Task: estimate the RPBE on r2SCAN geometries result for the half-way point of a 1/3[1-100] shear on the (0001) plane of a random hcp Ru0.917Ta0.083 alloy (no segregation) (remark: not checked against measurements).
Answer: generalised stacking fault energy 753 mJ/m²

Task: estimate the PBEsol on r2SCAN geometries result for the midpoint of the slip by 1/6[11-2] on (111) in a random fcc Al0.917Cu0.083 alloy (without segregation) (remark: not checked against measurements).
Answer: generalised stacking fault energy 163 mJ/m²

Task: estimate the r²SCAN result for the GSFE-curve midpoint (u/b = 0.5, b = 1/6[11-2]) on (111) in random fcc Ag0.917Al0.083 (no segregation) (remark: not checked against measurements).
Answer: generalised stacking fault energy 95.3 mJ/m²

Q: What does RPBE on r2SCAN geometries give for the GSFE-curve midpoint (u/b = 0.5, b = 1/6[11-2]) on (111) in random fcc Ir0.75Rh0.25 (no segregation) (remark: not checked against measurements)?
A: The generalised stacking fault energy is 584 mJ/m².